Simulation summary

compound, space group, functional, result
C3 Cr6 N1, C2/m, DFT-r2SCAN, average QTAIM atomic volume of Cr 9.1 Å^3; average QTAIM atomic volume of C 9.9 Å^3; average QTAIM atomic volume of N 9.6 Å^3
Ni2 O7 S1, Pmn2₁, r2SCAN+U, S NQCC (absolute value) 5.25 MHz; S NQR frequency ν_NQR (highest line) 2.76 MHz
Au1 In1 Sc1 Zr1, P4mm, DFT-r2SCAN, worst-axis ρ0λ 14.1 ×10⁻¹⁶ Ω m²
Br2 Ce1 S2, C2/m, r2SCAN+rVV10, C44 6.9 GPa; C55 3.4 GPa; C66 13.5 GPa; C15 -1.1 GPa; C25 -0.9 GPa; C35 -1.3 GPa
Hf3InP, Cmcm, DFT-r2SCAN, number of electrons in occupied 5d states per Hf atom 3.1; EF-referenced center of mass of the occupied Hf 5d partial DOS -2.24 eV; number of electrons in occupied 5s states per In atom 1.1; EF-referenced center of mass of the occupied In 5s partial DOS -6.18 eV; number of electrons in occupied 5p states per In atom 2.5; EF-referenced center of mass of the occupied In 5p partial DOS -2.40 eV
K2 Na1 O12 Pu3, R-3m, DFT-r2SCAN, computed minimum vertical gap between the valence and conduction bands 1.21 eV; computed electronic band gap Eg with SOC included 0.84 eV
Co1 Ir1 Si2 Sr1, I-4m2, DFT-r2SCAN, first-neighbor distance r(Co–Si) 2.33 Å; first-neighbor distance r(Ir–Si) 2.33 Å; first-neighbor distance r(Sr–Si) 3.21 Å
Ni1 Pt1 Sb4, P2/m, DFT-r2SCAN, real relative permittivity (n² − k²) at 633 nm 11; Im(ε) at 633 nm 34